## reconstructed m-HfO₂(001) (initially bare) with 2.8 per nm² of O→2 Br substitutions, recoil ejection of Br from the surface, 5.589 eV Br recoil perpendicular to and away from the surface, outermost site, 1 Br–Hf surface bond, cell area 1.06 nm², 0 K, one run
r2SCAN molecular dynamics results
remark: the fragment may still share charge with the slab where its flight was stopped
Br restoring force (t = 15.37 fs): 2.33 eV/Å
Br restoring force (t = 32.37 fs): 2.01 eV/Å
Br restoring force (t = 50.37 fs): 1.61 eV/Å
Br restoring force (t = 71.37 fs): 1.22 eV/Å
Br restoring force (t = 95.37 fs): 0.92 eV/Å
Br restoring force (t = 122.37 fs): 0.48 eV/Å

## reconstructed amorphous InGaZnO₄ with OH, then OH replaced by Br at 0.9 per nm², recoil ejection of Br from the surface, 4.526 eV Br recoil perpendicular to and away from the surface, outermost site, 1 Br–In surface bond, cell area 1.16 nm², 0 K, one run
r2SCAN molecular dynamics results
remark: a learned potential made the glass
Br restoring force (t = 16.3 fs): 1.45 eV/Å
Br restoring force (t = 32.8 fs): 1.48 eV/Å
Br restoring force (t = 52.3 fs): 1.25 eV/Å
Br restoring force (t = 73.3 fs): 0.97 eV/Å
Br restoring force (t = 97.3 fs): 0.65 eV/Å
Br restoring force (t = 122.8 fs): 0.41 eV/Å